DFT results

Ir3Co [P-6m2]
functional: DFT (r2SCAN)
average interband dielectric loss factor ε″ over the 800–2500 nm band: 77